Calculated properties

## Cu2Ba2SSe2 (P-1)
DFT (r2SCAN) results
remark: doubtful
mean electron effective mass: 0.37 electron masses

## Be3Sr3NaB3O9F4 (R3m), F_i⁰, cell size N_atoms = 46
DFT (r2SCAN) results
largest shift of a host atom: 0.400 Å

## Sn2InAu4 (Pbam), (010) slab, d_slab = 15.6 Å
HSE03 results
calculated band gap: 0.0 eV

## Co5Pd (P-3m1), (10-10) surface, 4.4 Å film
DFT (PBEsol) results
density of states within about 0.2 eV of the Fermi level: 1.074 states/eV per atom
spin polarisation near the Fermi level: -71.94 %
largest spin moment on one atom: 1.936 μB

## Be2Cd2Zn3S7 (Cm), neutral S vacancy (next to 1 Be, 1 Cd and 2 Zn), 42-atom cell
evGW@r²SCAN results
calculated widest gap near the Fermi level: 3.616 eV
calculated gap between filled and empty levels: 3.616 eV

## CuIr4La2As3 (P-4m2), As_i⁰, 30-atom supercell, referenced to the pure elements
r²SCAN+D3(BJ) results
remark: doubtful: it includes the strain energy of another functional's geometry
formation energy: 2.5 eV

## MnHgC4N4Se4 (P1), P substituting for Se, 1 in 8
r²SCAN+rVV10 results
largest spin moment on one atom: 4.114 μB

## K2NaZnF6, (110) film, about 9 Å thick, with Cl for the outermost F
DFT (PBEsol) results
work function: 6.1 eV

## Sc3O (P6322), (11-20) slab, d_slab = 13.9 Å
DFT (LDA) results
work function: 2.3 eV

## Ba3MoO6 (R-3), F substituting for O (site 1 of 2), 1 in 24
hybrid DFT (HSE06) results
calculated widest gap near the Fermi level: 2.452 eV
calculated gap between filled and empty levels: 1.365 eV
net spin moment of the cell: 1 μB
largest spin moment on one atom: 0.513 μB

## L12 Co3Ti (Pm-3m), (311) slab, d_slab = 5.3 Å
DFT (r2SCAN) results
remark: doubtful
work function: 4.1 eV

## HfZrCu2Sn4 (P4mm), Y substituting for Zr, 1 in 4
hybrid DFT (HSE06) results
substitution energy: -0.4 eV

## Mn3Al10 (P63/mmc)
PBEsol+DMFT results
largest lasting moment of a d shell in the paramagnet: 0.993 μB
largest instantaneous moment of a d shell: 2.142 μB

## AgYBaS2Se (Cmcm), As_Se, substitution level 1/6
DFT (r2SCAN) results
remark: doubtful
net spin moment of the cell: 0.996 μB
largest spin moment on one atom: 0.250 μB

## CoPd2K2S4 (Fmmm)
DFT (r2SCAN) results
net magnetic moment: 0.1 μB per atom

## Ta2AgAl3 (P63/mmc)
hybrid DFT (HSE06) results
density of states within about 0.4 eV of the Fermi level: 0.186 states/eV per atom

## InSc2Se (R-3m), (11-20) slab, d_slab = 5.4 Å
SevenNet-0 (machine-learned potential) results
surface energy: 0.9 J/m²

## B4PAs2Sb (R3m), Ge substituting for B (next to 4 As), 1 in 16
DFT (r2SCAN) results
substitution energy: 2.3 eV

## CdNa4As2 (R-3m), (11-20) slab, d_slab = 7.7 Å
hybrid DFT (HSE06) results
calculated band gap: 0.8 eV

## In5N3P2 (R3m), (11-20) slab, d_slab = 7.5 Å
hybrid DFT (HSE06) results
calculated band gap: 1.1 eV

## ZrWO4 (I41/amd), (110) surface, 5.2 Å film
MS0 results
density of states within about 0.2 eV of the Fermi level: 0.216 states/eV per atom

## MnCuSrSe3 (Cmcm), (110) slab, d_slab = 3.7 Å
DFT (PBEsol) results
largest spin moment on one atom: 3.732 μB

## InGa2AlP4 (P3m1)
DFT (r2SCAN) results
calculated smallest direct gap: 1.434 eV

## TaTi2HfN4 (P3m1), Nb_Ta (site 2 of 2), 16.7% Nb-doped
DFT (PBEsol) results
density of states within about 0.4 eV of the Fermi level: 0.365 states/eV per atom

## Sc7P3 (P63mc), V_P⁰, cell size N_atoms = 40
DFT (PBEsol) results
density of states within about 0.4 eV of the Fermi level: 1.073 states/eV per atom

## VPt3 (Pm-3m), As substituting for V, 12.5% As
PBEsol+DMFT results
largest lasting moment of a d shell in the paramagnet: 1.404 μB
largest instantaneous moment of a d shell: 2.242 μB

## La6LuYO2 (Pmma)
MACE-MPA-0 (machine-learned potential) results
formation energy: -1.2 eV per atom

## Ga2CaAs2O7 (R32)
LMBJ results
remark: doubtful
hole mass (harmonic mean over directions): 3.930 m_e

## IrNiSr3O6 (R-3c), Ir_i⁰, cell size N_atoms = 44
r²SCAN+rVV10 results
net spin moment of the cell: 11 μB
largest spin moment on one atom: 1.646 μB

## Pt4CoFe5 (Pmmm), (110) slab, d_slab = 4.3 Å
hybrid DFT (HSE06) results
density of states within about 0.2 eV of the Fermi level: 0.446 states/eV per atom
spin polarisation near the Fermi level: -28.00 %
largest spin moment on one atom: 3.714 μB

## PdRb2Cl4F2 (C2/m)
hybrid DFT (HSE06) results
calculated widest gap near the Fermi level: 2.653 eV
calculated gap between filled and empty levels: 2.653 eV

## Cd2Pb4Se3Te3 (Cm), V_Pb⁰ (site 2 of 4), 36-atom supercell, referenced to the pure elements
DFT (PBEsol) results
formation energy: 1.5 eV